First-principles data

clean Al(111), Cl atom (bonded to Al of the surface) of reacted SiHCl3 (split into Cl2HSi (on Al) and Cl (on Al)), coverage 0.91 per nm² | r²SCAN ΔSCF on r²SCAN+rVV10 geometries (remark: not checked against measurements; other products may be lower) | ΔBE(Cl 2p3/2) vs. Cl bonded to Si in SiHCl3(g) (adsorbate-free surface work function Φ added) -4.38 eV | Cl 2p3/2 BE shift, initial-state part (adsorbate-free surface WF added, reference: Cl bonded to Si in gas-phase SiHCl3) -1.65 eV | electronic relaxation part of the work-function-corrected chlorine 2p3/2 XPS shift vs. Cl attached to Si in SiHCl3 vapour (Φ of the adsorbate-free surface added) -2.73 eV
monolayer In2SSe2 in the α-In2Se3 structure with atomic sequence S–In–Se–In–Se from bottom to top, the polar form is the one with its fourfold metal below, in a form with the polarity reversed, on its own relaxed lattice | r²SCAN+rVV10 (remark: not checked against measurements) | energy relative to the polar form 6.78 meV per 5-atom cell
clean, dimerized Si0.5Ge0.5(100) with p(2x2) dimer buckling, surface Si atom (bonded to 2 Si and Ge, and to Cl and Ti of the adsorbate; 0.7 Å below the adsorbate-free surface's top heavy atom) beside reacted TiCl4 (split into Cl3Ti (on Ge and Si) and Cl (on Si)), coverage 0.82 per nm² | r²SCAN ΔSCF on r²SCAN+rVV10 geometries (remark: its lab check passed, but had no case like this; one random arrangement of the alloy; other products may be lower) | Si 2p3/2 core ionization energy (relative to the vacuum level of the surface with no adsorbate, calibrated using one experimental peak) 105.02 eV | ΔE_B(Si 2p3/2) relative to the substrate line 0.81 eV | initial-state contribution to the Si 2p3/2 core-level shift relative to the substrate peak 0.68 eV | Si 2p3/2 XPS shift due to final-state effects, measured from the substrate's own peak 0.13 eV
Al substituting for W at the coincidence interface of tetragonal WSi2(110) with Si-terminated 3C-SiC(111), substituting for W 1.3 Å from the interface plane, one solute atom per 0.71 nm², matched at 4:9 surface cells, rotated by 0.2°, SiC strained by -1.7% and -2.5% | r²SCAN (remark: not checked against measurements; an idealized interface, with no sites tried inside the SiC) | solute segregation energy, referenced to a substitutional site in bulk WSi2 (negative values favour segregation) -2.01 eV
cubic Y2O3 (Ia-3, cubic), silicon–vacancy complex (Si_Y–V_Y), charge -1, spin 1/2, on the Y site with 6 O at a mean 2.28 Å and the Y site with 6 O at a mean 2.28 Å, about C1 symmetry, nucleus: O with 4 Y at 2.21 to 2.33 Å, 2.78 Å from the atom with the most spin | HSE06 (remark: this charge is never the stable one) | smallest-magnitude principal value of the ¹⁷O hyperfine tensor -3.77 MHz | ¹⁷O A-tensor eigenvalue of intermediate magnitude -3.82 MHz | largest-magnitude principal value of the ¹⁷O hyperfine tensor -24.6 MHz | core-polarization contribution to the ¹⁷O isotropic hyperfine coupling constant 5.66 MHz
an O vacancy near the interface of amorphous SiO2 on β-Ga2O3(-201), 5.1 Å into the amorphous SiO2 from interface 1, total charge 0, reaction: Si-Si + HF → Si-F + H-Si | HISS (remark: one path at one site in one model; an end point may not be fully relaxed; not checked against measurements) | initial-state energy relative to the isolated neutral site and gas-phase HF 0.19 eV | E_TS relative to neutral site + HF(g) 1.77 eV | final-state energy on the reaction path, measured from the unreacted neutral site and isolated HF -1.53 eV
the aqueous oxidation of the Si-Ge bond of Si(OH)3-Ge(SiH3)3 (a cluster model of SiGe) by HO2⁻, 3 further explicit waters, etchant at 1 mol/L, multistep oxidation | ωB97M-V/C-PCM//B3LYP-D4 (remark: this method missed its lab check; another path, with a much lower barrier, may be taken instead; ωB97M-V's barriers for Ge and SiGe are far above those from measured etch rates) | Gibbs free energy barrier at 25 °C (largest rise from the reactants or any preceding minimum) 52.4 kJ/mol | per-bond log10 TST rate (rate in s⁻¹) for 1 M etchant at T = 25 °C 3.6
V_O–2H complex near the interface of a-SiO2 on a-InGaZnO4, 5.6 Å into the amorphous SiO2 from interface 2 | r²SCAN (remark: one site in one model; the passivant doesn't stay bonded at the defect; includes a wider rearrangement of the stack; an unsure charge correction; its depth differs with its charge; not checked against measurements) | ΔE_pass relative to H2 molecules, E_F at mid-gap of a-InGaZnO4 (negative = exothermic) -3.25 eV
gaseous P(iPr)3, name: triisopropylphosphine | ωB97M-V//ωB97X-D3(BJ) | VIE 7.92 eV
4H-SiC, complex formed by a substitutional chlorine impurity at the carbon site and a substitutional vanadium impurity at the silicon site, on the hexagonal site of C and the hexagonal site of Si, net spin 2 μB at charge 0 and 3 μB at charge -1, in a metastable form at charge 0 | HSE06 (remark: the spin is unsure; depends on the cell's size; such energies were too low in their lab check) | vertical optical transition energy for electron ionization at q = -1 0.83 eV | vertical emission energy for radiative hole capture at charge state -1 2.31 eV | E_abs for hole photoemission to the valence band from q = 0 (vertical) 3.11 eV
amorphous oxide of In and Zn in the atomic ratio 2:1, Zn atom (bonded to 4 O; 3.59 Å from the defect) at interstitial H (charge +1; as a hydroxyl; nearest metals Zn at 2.4 Å, Zn at 2.6 Å, In at 2.7 Å, In at 2.9 Å and In at 2.9 Å) | LAK on r²SCAN geometries (remark: such values missed their lab check; a learned potential made the glass) | ⁶⁷Zn quadrupole coupling C_Q (eQV_zz/h) 18.1 MHz
β-Si3N4(0001) (6.0 OH nm⁻², 6.0 NH nm⁻²) covered with 2.7 nm⁻² of adsorbed HCl, removal of one surface atom as NH3(g), 1.50 nm² cell | rev-vdW-DF2//r²SCAN+rVV10 (remark: not checked against measurements; a rebuilt layer, which a real surface needn't reach; an upper bound; the starting surface has a lower form) | energy of removal at the most favourable site found, using surface ligands where any are needed 1.20 eV
orthorhombic Ni2Si (Pnma, orthorhombic), substitutional calcium impurity at the silicon site (Ca_Si) | RPBE on r²SCAN geometries (remark: not checked against measurements) | Ca impurity formation energy, referenced to bulk Ca and bulk Si 2.64 eV
(110) facet of ZnF2, reaction Zn* + THF(g) → Zn(THF)* at a top Zn atom (originally bonded to 5 F), 1.65 nm² cell | HSE06-D3(BJ)//r²SCAN+rVV10 (remark: not checked against measurements) | reaction energy of the ligand's uptake -1.34 eV
orthorhombic (Pca2_1) Hf0.5Zr0.5O2(001) ferroelectric capacitor with Zr(0001) electrodes at zero bias, 8 cation planes thick, ordered alloy, hcp Zr strained to fit the film, abrupt single-domain model, polarization counted from cubic fluorite, polarized from bottom to top, with one O moved from the film's outermost layer into the electrode at the bottom interface, one per 79 Å², neutral cell, planes counted from the interface that the polarization points away from | r²SCAN+rVV10 (remark: not checked against measurements; the electrode is strained by up to 6.6%; an electrode reconstructed) | defect-induced band-edge shift in cation plane 1 (referenced to E_F) 0.09 eV | defect-induced band-edge shift in cation plane 2 (referenced to E_F) 0.04 eV | defect-induced band-edge shift in cation plane 3 (referenced to E_F) 0.03 eV | defect-induced band-edge shift in cation plane 4 (referenced to E_F) 0.03 eV | defect-induced band-edge shift in cation plane 5 (referenced to E_F) 0.02 eV | defect-induced band-edge shift in cation plane 6 (referenced to E_F) 0.01 eV
P-on-In substitution close to the interface of a pseudomorphic In0.5Ga0.5As layer on InP(001), 1.0 Å into the InP from interface 1, at a site bonded to 2 As + 2 P | HSE06 (remark: one site in one model; one charge is only metastable; this method missed its lab check) | E_t − E_v (0/-1), InP 1.66 eV | (0/-1) charge transition level below the CBM of InP -0.34 eV
zinc-blende BN, carbon–vacancy complex (C_N–V_N), charge -1, spin 1/2, about Cs symmetry, nucleus: B with 4 N at 1.55 to 1.57 Å, 4.5 Å from the atom with the most spin | r²SCAN on HSE06 geometries (remark: in a test radical the isotropic part was over 25% off the all-electron value) | ¹¹B isotropic HFCC 8.50 MHz | dipolar hyperfine coupling T of ¹¹B (A∥ = a_iso + 2T) 0.83 MHz
amorphous In-Ga-Zn-O (In:Ga:Zn = 1:4:1), O atom (bonded to 2 Ga and 1 Zn; 2.85 Å from the defect) at an O vacancy with one H 3.1 Å away (charge -1; as H on metal; the missing O was bonded to 3 Ga; the metals nearest to the vacant site are Ga at 1.6 Å, Ga at 2.3 Å, Ga at 2.6 Å, Ga at 3.0 Å and Zn at 3.2 Å) | r²SCAN (remark: such values missed their lab check; a learned potential made the glass; it may ionize in a larger cell; metals trap two of the electrons, and in HSE06 such forms are almost never as stable as charge +1; includes a lasting rearrangement of the glass) | nuclear quadrupole coupling constant C_Q of ¹⁷O 5.87 MHz | asymmetry η_Q of the quadrupole coupling tensor 0.15
nitrogen dangling bond with three Ga neighbours plus an added F atom, near the interface of Si3N4 grown on the polar faces of GaN, 1.0 Å into the GaN from interface 2, the N face, (000-1), of GaN against Si3N4 | HSE06 (remark: one site in one model; the site was built around H, so may be tight; a lower structure may be missing; the passivant doesn't stay bonded at the defect; the defect moves or rebonds away from this site; its depth differs with its charge; not checked against measurements) | binding energy (positive if bound) relative to interstitial F 4.9 Å into the GaN, Fermi level at mid-gap of GaN 2.14 eV | E_bind(F) w.r.t. F_i 4.9 Å into GaN, positive if bound, E_F at CBM(GaN) 1.87 eV
first transition state in the aqueous cleavage of the Ge-O bond of Ge(OH)3-OSiH3 (a cluster model of SiGe's oxide) by HF, 6 further explicit waters, etchant at 1 mol/L, associative path; at this point: Ge-F forms | B3LYP-D4/C-PCM | Ge–O distance to the leaving group 1.778 Å | magnitude of the unstable-mode frequency 84 cm-1 | length of the partially formed Ge-F bond 2.545 Å | bond angle between the attacking and departing groups 173 deg
amorphous In-Ga-Zn oxide (In:Ga:Zn = 2:3:1), Ga atom (bonded to 4 O at 1.84 to 1.94 Å), defect-free, quenched sample 4 | HSE06 on r²SCAN geometries (remark: such values missed their lab check; a learned potential made the glass) | gallium-71 quadrupolar coupling C_Q 16.7 MHz
tetragonal TiTaN2 (I41/amd, tetragonal), vacancy-assisted diffusion of substitutional antimony on nitrogen sites, an ordered alloy | r²SCAN (remark: not checked against measurements; activation energies built on it missed their lab check) | barrier to long-range 3D migration 2.81 eV | peak energy of the highest impurity–vacancy exchange step, measured from the most strongly bound impurity–vacancy pair 1.28 eV
monoclinic HfO2 (P21/c, monoclinic), lanthanum–tantalum complex (La_Hf–Ta_Hf), in its lowest form at each charge | DD-r²SCAN (remark: not checked against measurements) | algebraically smallest eigenvalue of P_ij, the elastic dipole tensor, in the 0 charge state (positive if the crystal expands) 7.9 eV | P_2 (q = 0), elastic dipole tensor eigenvalue with P_1 ≤ P_2 ≤ P_3 (positive for expansion) 16.0 eV | largest principal value of the elastic dipole tensor in charge state 0 (positive for lattice expansion) 19.8 eV
SiH3Cl adsorbed on Si-terminated IrSi(011) (axes b < a < c) precovered with 2.5 CH2CHCH2 per nm², 1.57 nm² cell | rev-vdW-DF2 | Bader net charge Q_ads -0.02 e | ΔΦ_ads 0.15 eV | highest adsorbate normal-mode frequency (harmonic approximation) 2186 cm-1